MACE-MPA-0 (machine-learned potential) run on CaZrSi2 in Amm2 finished: E_form = -0.57 eV per atom
PET-OMAD-S (machine-learned potential) run on Sn₃SiGe₄ in P3m1, neutral V_Ge defect (site 2 of 4), 32-atom cell, from the pure elements finished: formation enthalpy = 1.81 eV
PBEsol run on ScGeSbTe₄ in F222 finished: cell volume per atom = 29.4 Å³ per atom
HSE06@PBE run on GaInO₃ in R3̄ finished: calculated E_gap = 3.54 eV; vs measured: GaInO3 (β-Ga2O3 type, C2/m): band gap 3.3 eV (approximate)